orthorhombic Al₅As₃Se₃ [Pmm2, No. 25]; r2SCAN meta-GGA; highest polar longitudinal optical phonon frequency 430 1/cm